Calculated properties

Formula	Space group	Functional	DOS within ~0.2 eV of EF [states/eV per atom]
Sc4Ru3Si	P4/mmm, #123	optB88-vdW	0.501